crystal & space group & functional & average volume per atom [Å³ per atom] \\
\hline
SrRhSi & P213 & r²SCAN & 22.6 \\